Calculated properties

compound & symmetry & case & theory & remark & result & lab value \\
\hline
NbMoN2 & P63/mmc & Bi substituting for Nb, 1 in 8 & DFT-PBE & - & a 2.899 angstrom; c 11.88 angstrom; average distance from the impurity site to the 6 nearest atoms 2.503 angstrom; change in cell volume per atom 3.252 % & - \\
InAlS3 & R-3 & - & DFT-PBE & - & elastic constant C13 46.74 GPa; elastic constant C33 134.8 GPa; elastic constant C44 24.46 GPa; VRH Poisson's ratio 0.323; isotropic aggregate VP 5.637 km s⁻¹; transverse sound velocity vt of the polycrystalline aggregate 2.885 km s⁻¹ & - \\
ScTaGa2As2 & F222 & (110) surface, 6.6 Å film & DFT-PBEsol & - & vacuum work function 4.2 eV & - \\
CdHgTe2 & - & (11-20)-oriented film, slab thickness ca. 7 Å, Miller indices {110} referred to the underlying cubic lattice & DFT-PBEsol & - & VBM depth below vacuum 5.2 eV & - \\
SnGeTe2 & P4/mmm & (1 1 0)-oriented surface, 6.1 Å thick film & DFT-PBEsol & - & theoretical bandgap energy 0.3 eV & - \\
TaMoN2 & Pmm2 & - & DFT (r2SCAN) & - & density of states within about 0.4 eV of the Fermi energy 0.379 states/eV per atom & - \\
Bi3SbTe6 & Cm & sheet, 2 layers & HSE03 & - & VBM depth below vacuum 5.1 eV & - \\
TiSiO4 & F-43m & aluminum-for-silicon substitution, site fraction 1/4 & DFT-PBEsol & - & substitutional energy 2.6 eV & - \\
ZnAg3 & P6_3/mmc & (0001)-oriented surface, 9.3 Å thick film & DFT (r2SCAN) & - & γ_surf 0.9 J/m² & - \\
CoGa3 & P4_2/mnm & - & DFT-PBE & - & density of states within about 0.4 eV of the Fermi energy 0.389 states/eV per atom & - \\
Ta6In5 & P6_3/mmc & lead-for-indium substitution (next to 9 Ta), site fraction 1/20 & DFT-PBE & - & a 9.470 angstrom; c 5.705 angstrom; average distance from the impurity site to the 9 nearest atoms 3.023 angstrom; change in cell volume per atom 0.175 % & - \\
B1 PbSe & - & (1 1 0)-oriented surface, 17.4 Å thick film & DFT-PBE & doubtful: it includes the strain energy of another functional's geometry & γ_surf 0.3 J/m² & - \\
Ta2NbC3 & Immm & (0 0 1)-oriented surface, 9.5 Å thick film & DFT-PBEsol & - & density of states within about 0.2 eV of the Fermi energy 0.400 states/eV per atom & - \\
BaCo2As2 & I4/mmm & - & DFT-PBEsol & - & average volume per atom 19 A^3/atom & - \\
ZrTiN & Cmmm & (010) surface, 15.4 Å film & DFT (LDA) & - & density of states within about 0.2 eV of the Fermi energy 0.830 states/eV per atom & - \\
FeGa3 & P4_2/mnm & (0 0 1)-oriented surface, 9.7 Å thick film & DFT-PBE & doubtful & vacuum work function 4.5 eV & - \\
KLiMnO2 & C2/m & neutral lithium vacancy, vs. pure elements, 30 atoms/cell & DFT (r2SCAN) & doubtful: it includes the strain energy of another functional's geometry & formation enthalpy 1.7 eV & - \\
orthorhombic InS & Pnnm & - & DFT-PBE & doubtful: it includes the strain energy of another functional's geometry & E_f -0.5 eV/atom & formation enthalpy -32 kcal/mol, or -0.694 eV/atom (298 K) \\
RuNi2Al3 & P2/m & - & DFT (r2SCAN) & - & density of states within about 0.4 eV of the Fermi energy 0.387 states/eV per atom & - \\
In2GaAlSb3As & Cm & - & vdW-DF-C09 & - & E_f -0.1 eV/atom & - \\
TlSe & P6_3/mmc & (10-10)-oriented surface, 4.5 Å thick film & DFT-PBE & - & mean nearest-neighbor separation 2.964 angstrom; vertical distance between the film's topmost and bottommost nuclei 2.067 angstrom; minimum nearest-neighbour distance 2.964 angstrom & - \\
WMo3N4 & P-6m2 & - & rev-vdW-DF2 & - & density of states within about 0.4 eV of the Fermi energy 0.426 states/eV per atom & - \\
Al5PAs3Sb & Imm2 & (0 1 0)-oriented surface, 8.2 Å thick film & DFT-PBE & - & γ_surf 0.7 J/m² & - \\
ScTi2N3 & Immm & - & PET-OMAD-S (machine-learned potential) & - & G_Hill 172.8 GPa; E_Hill 412.6 GPa; highest zone-center phonon frequency of the computed cell 620.1 cm⁻¹; mixing enthalpy with respect to Fm-3m TiN and Fm-3m ScN -0.986 meV/atom; VRH Poisson's ratio 0.194; isotropic aggregate VP 9.389 km s⁻¹ & - \\